We ran HSE06 on r2SCAN geometries on a Ga atom (neighbours O at 1.83, 1.84 and 1.89 Å; H at 1.55 Å; nearest metal Ga at 2.88 Å; 1.55 Å from the defect) at interstitial H (charge -1; as H on metal; nearest metals Ga at 1.5 Å, Ga at 2.5 Å, Ga at 2.8 Å, Ga at 3.0 Å and Ga at 3.1 Å) in gallium zinc oxide (amorphous, 2 Ga per 1 Zn) (remark: such values missed their lab check; a learned potential made the glass; usually not the lowest form at this charge; the sign means little, as η is near 1) and found that its ⁷¹Ga quadrupole coupling C_Q (eQV_zz/h) is 15.8 MHz and its electric-field-gradient (EFG) asymmetry η is 0.99. We ran LAK on r2SCAN geometries on a Ga atom (neighbours O at 1.87, 1.87, 1.87 and 1.99 Å; H at 1.78 Å; nearest metal In at 3.00 Å; 1.78 Å from the defect) at interstitial H (charge -1; as H on metal; nearest metals Ga at 1.8 Å, In at 2.0 Å, In at 2.7 Å, Ga at 3.2 Å and In at 3.4 Å) in amorphous In-Ga oxide (In:Ga = 1:2) (remark: such values missed their lab check; a learned potential made the glass; usually not the lowest form at this charge) and found that its ⁷¹Ga quadrupole coupling C_Q (eQV_zz/h) is -17.0 MHz and its electric-field-gradient (EFG) asymmetry η is 0.20.